First-principles data

We ran r²SCAN on hexagonal dinickel silicide and found that its D(E) averaged from about 0.2 eV below to about 0.2 eV above EF is 0.534 states/eV per atom.
We ran GGA-PBEsol on LaGaAsBi (C2221) (at a pressure of 1.5 GPa) and found that its D(E) averaged from about 0.2 eV below to about 0.2 eV above EF is 0.090 states/eV per atom.
We ran r²SCAN on Nb3Al2Mo4 (P-3m1) (uniaxial strain ε = -3% along [1-100]) and found that its D(E) averaged from about 0.2 eV below to about 0.2 eV above EF is 0.575 states/eV per atom, its energy relative to the unstrained structure is 8.585 meV per atom and its tension-positive uniaxial stress is -5.816 GPa.
When IrSn4 (Ccce) (-1.2% biaxial strain in the (010) plane) is calculated with TM (remark: doubtful), the D(E) averaged from about 0.2 eV below to about 0.2 eV above EF is 0.347 states/eV per atom.
When RuRh2Ga3 (P4/mmm) is calculated with revTPSS, the D(E) averaged from about 0.2 eV below to about 0.2 eV above EF is 0.298 states/eV per atom.
When MnAg2Sn (Fm-3m) (at the lattice parameters of MnPd2Sn) is calculated with r²SCAN, the D(E) averaged from about 0.2 eV below to about 0.2 eV above EF is 0.244 states/eV per atom, the average band velocity magnitude at EF is 9.252 10⁵ m/s, the degree of spin polarisation around EF is -26.07 %, the second-order elastic constant C11 is 148.2 GPa, the second-order elastic constant C12 is 165.3 GPa and the second-order elastic constant C44 is 79.19 GPa.
When ScPt5In2 (I4/mmm) (under biaxial strain of +1.5% in the (001) plane, other dimensions fixed) is calculated with r2SCAN-L, the D(E) averaged from about 0.2 eV below to about 0.2 eV above EF is 0.270 states/eV per atom.
We ran M06-SX on BaPbAu2As2 (P-3m1) ((11-20)-plane biaxial strain: +1.6%) and found that its D(E) averaged from about 0.2 eV below to about 0.2 eV above EF is 0.110 states/eV per atom.
We ran HSE on Bi4As3Se (Pm) and found that its D(E) averaged from about 0.2 eV below to about 0.2 eV above EF is 0.302 states/eV per atom.
We ran r²SCAN on TaIr5 (C2/m) and found that its D(E) averaged from about 0.2 eV below to about 0.2 eV above EF is 0.811 states/eV per atom, its G_Hill is 204.2 GPa, its VRH-averaged elastic modulus E is 512.8 GPa, its VRH Poisson's ratio is 0.256, its vL (polycrystal) is 5.377 km/s and its transverse acoustic velocity vT in polycrystalline form is 3.080 km/s.
When YRu2Cu3 (P6/mmm) is calculated with rev-vdW-DF2, the D(E) averaged from about 0.2 eV below to about 0.2 eV above EF is 0.874 states/eV per atom.
We ran r²SCAN on Zr2TaS5Te (Cm) (remark: doubtful) and found that its D(E) averaged from about 0.2 eV below to about 0.2 eV above EF is 0.388 states/eV per atom.